First-principles data

1. BaLaAlTiO<sub>6</sub> in P4mm, (101) surface: r2SCAN surface energy per unit area 1.32 J/m²
2. In<sub>2</sub>SeS<sub>2</sub> in P-3m1, (0001) surface: r²SCAN+rVV10 (remark: about 1.7 eV more on a face of like energy) ionisation potential from a semi-local functional 5.52 eV, electron affinity E<sub>ea</sub> calculated with a semilocal XC functional 4.26 eV
3. CsInSbTe in C2/c: r²SCAN+rVV10 heat of formation -0.67 eV per atom
4. ScPtAl in P-62m: r²SCAN, from the Fermi surface average plasma frequency ω<sub>p</sub> 4.38 eV
5. Zr<sub>15</sub>V<sub>2</sub>W<sub>31</sub>O<sub>128</sub> in R3: r2SCAN cell volume per atom 17.6 Å³ per atom
6. Zn<sub>3</sub>ScN<sub>3</sub> in P6<sub>3</sub>/mmc: the study of doping limits (r²SCAN, against HSE06's band edges) p-type pinning energy relative to the VBM 0.43 eV, n-type Fermi-level pinning position below the conduction band edge 0.41 eV, higher of the two doping limits, each measured into the gap from its band edge 0.43 eV
7. Y<sub>2</sub>Be<sub>2</sub>MnSi<sub>2</sub>O<sub>10</sub> in P2<sub>1</sub>/c, H<sub>i</sub> center: r²SCAN+U H–host binding energy for a single guest atom -2.15 eV, change in cell volume induced by one extra hydrogen atom 4.2 Å³, change in the cell's net magnetic moment due to a single hydrogen interstitial 1 μB
8. Ir<sub>2</sub>CuP<sub>2</sub>Br in I4/mmm: r2SCAN bulk modulus 115 GPa
9. Ca<sub>3</sub>Co<sub>2</sub>O<sub>6</sub> in R-3c, (11-20) surface, on: anion: r2SCAN energy of adsorption E<sub>ad</sub> of H bound to an anion -0.85 eV
10. BiAsO<sub>3</sub> in P-1: r2SCAN crystal density 6.82 g/cc, E<sub>compound</sub> − E<sub>competing</sub> phases 58 meV atom⁻¹, cohesion energy 4.02 eV per atom
11. VCr<sub>2</sub> in I4/mmm: r2SCAN net spin moment 0.00 μB/atom
12. LaY3ON3 in R3m, (01-18) surface: r²SCAN+rVV10 surface energy per unit area 1.29 J/m²
13. K<sub>6</sub>Cu<sub>3</sub>MnTa<sub>2</sub>Se<sub>4</sub>S<sub>8</sub> in Fddd: r2SCAN crystal density 3.66 g/cc, E<sub>compound</sub> − E<sub>competing</sub> phases 20 meV atom⁻¹, cohesion energy 4.02 eV per atom
14. Ag<sub>5</sub>MgBeAl<sub>5</sub>Te<sub>12</sub> in C2: HSEsol calculated electronic band gap 2.09 eV
15. Zr<sub>8</sub>Ge<sub>8</sub>Sb<sub>3</sub>AsTe<sub>4</sub> in Cmm2, (001) surface, slab: large: RPBE RPBE adsorption energy of H 0.01 eV, RPBE E<sub>ad</sub>(OH) 0.41 eV, energy of adsorption of H minus that of OH using the Hammer–Hansen–Nørskov revised PBE (RPBE) functional -0.40 eV
16. Y4NiTe3 in P2/c: r2SCAN crystal density 5.84 g/cc, E<sub>compound</sub> − E<sub>competing</sub> phases 47 meV atom⁻¹, cohesion energy 4.76 eV per atom, N(E<sub>F</sub>) 0.24 per eV per atom